fluorinated monoclinic HfO₂(-111) surface (18.3 F/nm²), surface Hf atom (bonded to 5 F and 3 O; 2.0 Å below the adsorbate-free surface's top heavy atom) beside intact adsorbed SiMe3(OMe), coverage 0.76 per nm² | HSE06 ΔSCF on r²SCAN+rVV10 geometries (remark: its lab check passed, but had no case like this; the surface is metastable, as it has a lower form; its calibration, in a metal, may not carry over; a bond of the surface opens; less sure for a transition metal in a compound) | binding energy E_b of the hafnium 4f7/2 level with respect to the vacuum level of the surface without adsorbates (calibrated to one measured line): 24.71 eV
β-Si3N4(0001) with 6.0 Si-H and 6.0 NH per nm², Hf atom (bonded to H and 4 Cl) of intact adsorbed HfCl4, coverage 0.67 per nm² | r²SCAN ΔSCF on r²SCAN+rVV10 geometries (remark: its lab check passed, but had no case like this; its calibration, in a metal, may not carry over; less sure, as electrons probably drifted into a level that the hole pulls down; less sure for a transition metal in a compound) | binding energy E_b of the hafnium 4f7/2 level with respect to the vacuum level of the surface without adsorbates (calibrated to one measured line): 22.66 eV
am-InGaZnO₄ with a surface OH concentration of 6.9 per nm², Hf atom (in C12H33HfN4; bonded to 4 N, and to 2 O of the surface) of reacted Hf(NEtMe)4 (turned into C12H33HfN4 (with H from the slab, on Ga and O)), coverage 0.43 per nm² | HSE06 ΔSCF on r²SCAN+rVV10 geometries (remark: its lab check passed, but had no case like this; one small patch, and a learned potential made the glass; the surface is metastable, as it has a lower form; its calibration, in a metal, may not carry over; other products may be lower; less sure for a transition metal in a compound) | binding energy E_b of the hafnium 4f7/2 level with respect to the vacuum level of the surface without adsorbates (calibrated to one measured line): 20.33 eV